{"compound": "intermetallic AlNb5", "space_group": "No. 65", "system": "at a pressure of 7.5 GPa", "method": "MACE-MPA-0 (machine-learned potential)", "volume per atom [Å³/atom]": 17.1}
{"compound": "BaLaSi2 (barium lanthanum silicide)", "space_group": "No. 63", "method": "r²SCAN", "electron-phonon mass enhancement parameter λ": 0.337, "electron mean free path at room temperature [nm]": 4.185}